{"compound": "zinc-blende GaAs", "space_group": "No. 216", "system": "W in an interstitial position (W_i), charge +1, spin 1/2, about C3v symmetry, nucleus: As with 4 Ga at 2.48 to 2.59 Å and 1 W at 2.78 Å, 2.78 Å from the atom with the most spin, mean of 3 alike", "method": "PBEsol on HSE06 geometries", "remark": "the isotropic part lacks core polarization; in a test radical the isotropic part was over 25% off the all-electron value", "⁷⁵As isotropic hyperfine coupling constant a_iso [MHz]": 0.71, "b(⁷⁵As) (anisotropic hf term, A∥ = a + 2b) [MHz]": 20.9}